First-principles data

## tetragonal Ta₂Si (I4/mcm), Taᵢ defect
DFT-r2SCAN results
remark: not checked against measurements; its lowest form is Ta on Si's site plus Si interstitial
migration volume along c: -0.2 Å³
attempt frequency ν* along the c axis (Vineyard): 2.8 THz
unstable-mode frequency (magnitude) at the saddle point for diffusion along [001]: 1.7 THz

## hexagonal Ti₅Si₃ (P6₃/mcm), V_Ti-V_Si divacancy
DFT-r2SCAN results
remark: not checked against measurements; uses lower magnetic states in which it wasn't relaxed
activation volume of migration in the basal plane: -0.8 Å³
Vineyard attempt frequency in the basal plane: 16 THz
unstable-mode frequency (magnitude) at the saddle point for a jump in the ab plane: 4.4 THz

## cubic Ir (Fm-3m), Ir vacancy pair
DFT-r2SCAN results
remark: not checked against measurements
volume of migration: 0.6 Å³
Vineyard attempt frequency: 25 THz
magnitude of the imaginary frequency at the saddle point: 0.7 THz

## tetragonal CuAl₂ (I4/mcm), Cu_Al-V_Al pair
DFT-r2SCAN results
remark: not checked against measurements; a lower path may exist
activation volume of migration in the basal plane: -1.1 Å³
Vineyard attempt frequency in the basal plane: 42 THz
unstable-mode frequency (magnitude) at the saddle point for a jump in the ab plane: 3.5 THz